DFT results

Calculations on an I atom (bonded to H, and to Hf of the surface) of intact adsorbed HI on OH-terminated m-HfO$_{2}$(-111) (terminal OH: 2.3 nm⁻², bridging OH: 2.3 nm⁻²) (at a coverage of 0.76/nm²) with HSE06 ΔSCF on r2SCAN+rVV10 geometries (remark: not checked against measurements; at best metastable, as a reacted form is lower) yield an I 3d5/2 binding energy shift relative to I bonded to H in gas-phase HI of -1.20 eV.

With HSE06 ΔSCF on r2SCAN+rVV10 geometries, we obtain for an I atom (bonded to Hf, and to Ge of the surface; I-Hf 2.75 Å, I-surface Ge 2.90 Å) of intact adsorbed HfI4 on bare Ge(100), with buckled dimers (p(2×2)) (coverage 0.78 per nm²) (remark: not checked against measurements) an I 3d5/2 binding energy shift relative to I bonded to Hf in gas-phase HfI$_{4}$ of -1.00 eV.

With r2SCAN ΔSCF on r2SCAN+rVV10 geometries, we obtain for an I atom (no bond to the surface; accepting 2 H bonds from N) of reacted SiH2I2 (split into H2ISi (on N) and I (with no bond to the surface)) on Si(100)-(2×1) slab with one NH$_{2}$ at the same end of every dimer in a row and one H at the opposite end (at a coverage of 0.85/nm²) (remark: not checked against measurements; other products may be lower) an I 3d5/2 binding energy shift relative to I bonded to Si in gas-phase SiH$_{2}$I$_{2}$ of -4.28 eV, an initial-state contribution to the iodine 3d5/2 chemical shift from iodine bonded to silicon in SiH$_{2}$I$_{2}$ vapour of -2.40 eV and an I 3d5/2 core-level shift minus its initial-state part, relative to I bonded to Si in gas-phase SiH$_{2}$I$_{2}$ of -1.88 eV.

With PBEsol ΔSCF on r2SCAN+rVV10 geometries, we obtain for an I atom (bonded to Hf, and to Zr of the surface; I-Hf 2.93 Å, I-surface Zr 3.20 Å) of intact adsorbed HfI4 on bare monoclinic-phase ZrO$_{2}$ (-111) substrate (at a coverage of 0.75/nm²) (remark: not checked against measurements) an I 3d5/2 binding energy shift relative to I bonded to Hf in gas-phase HfI$_{4}$ of -2.24 eV.

Calculations on an I atom (bonded to In; accepting 2 H bonds from O; one of 3 alike) of intact adsorbed InI3 on hydroxyl-covered (0001) face of alpha-Al$_{2}$O$_{3}$ bearing 15.3 bridged OH groups per square nanometre (at a coverage of 0.73/nm²) with r2SCAN ΔSCF on r2SCAN+rVV10 geometries (remark: not checked against measurements) yield an I 3d5/2 binding energy shift relative to I bonded to In in gas-phase InI$_{3}$ of -3.08 eV, an initial-state contribution to the iodine 3d5/2 chemical shift from iodine bonded to indium in InI$_{3}$ vapour of -2.27 eV and an I 3d5/2 core-level shift minus its initial-state part, relative to I bonded to In in gas-phase InI$_{3}$ of -0.81 eV.

With HSE06 ΔSCF on r2SCAN+rVV10 geometries, we obtain for an I atom (bonded to Ga of the surface) of reacted SiH2I2 (split into H2ISi (on As) and I (on Ga)) on clean GaAs(110) (at a coverage of 0.74/nm²) (remark: not checked against measurements; other products may be lower) an I 3d5/2 binding energy shift relative to I bonded to Si in gas-phase SiH$_{2}$I$_{2}$ of -2.77 eV.

With r2SCAN ΔSCF on r2SCAN+rVV10 geometries, we obtain for an I atom (bonded to C, and to 2 Co of the surface) of intact adsorbed EtI on pristine cobalt (0001) substrate (at a coverage of 1.19/nm²) (remark: not checked against measurements; at best metastable, as a reacted form is lower) a core-level I 3d5/2 binding-energy shift (relative to I bonded to C in gaseous EtI, after adding the adsorbate-free surface's work function) of -0.70 eV, an initial-state part of the I 3d5/2 shift (relative to I bonded to C in gaseous EtI, after adding the adsorbate-free surface's work function) of 2.51 eV and a final-state (screening) part of the I 3d5/2 shift (relative to I bonded to C in gaseous EtI, after adding the adsorbate-free surface's work function) of -3.21 eV.

With PBEsol ΔSCF on r2SCAN+rVV10 geometries, we obtain for an I atom (in I3Ti; bonded to Ti, and to Co of the surface) of reacted TiI4 (split into I3Ti (on Co and Si) and I (on Co and Si)) on pristine CoSi$_{2}$(111) terminated by a complete Si–Co–Si triple layer (at a coverage of 0.91/nm²) (remark: not checked against measurements; other products may be lower) a core-level I 3d5/2 binding-energy shift (relative to I bonded to Ti in gaseous titanium tetraiodide, after adding the adsorbate-free surface's work function) of -1.27 eV.